Computed values

We ran PET-OMat-S (machine-learned potential) on MgZr3N4 (No. 221) and found that its GH is 158.6 GPa, its VRH-averaged elastic modulus E is 384.7 GPa, its elastic tensor component C11 is 461.7 GPa, its elastic tensor component C12 is 104.5 GPa, its elastic tensor component C44 is 146.4 GPa and its νH is 0.213. When Cu4Ru2NiAl9 (No. 99) is calculated with PET-OMat-S (machine-learned potential), the GH is 28.65 GPa, the VRH-averaged elastic modulus E is 79.97 GPa, the elastic tensor component C11 is 217.2 GPa, the elastic tensor component C12 is 58.55 GPa, the elastic tensor component C13 is 116.2 GPa and the elastic tensor component C33 is 139.3 GPa. When FePt3Ni12 (No. 123) is calculated with EAM (force field), the GH is 70.38 GPa, the VRH-averaged elastic modulus E is 188.7 GPa, the elastic tensor component C11 is 251.9 GPa, the elastic tensor component C12 is 170.9 GPa, the elastic tensor component C13 is 173.6 GPa and the elastic tensor component C33 is 237.8 GPa. When PbZnSn2SeS3 (No. 8) is calculated with PET-OMat-S (machine-learned potential) (remark: doubtful: it relaxed to a cell whose proportions differ from the given one's by over 8%), the GH is 8.42 GPa, the VRH-averaged elastic modulus E is 20.62 GPa, the νH is 0.225, the longitudinal acoustic velocity (polycrystalline average) is 2.128 km/s, the polycrystalline transverse sound velocity is 1.268 km/s and the ΘD (elastic) is 139.0 K.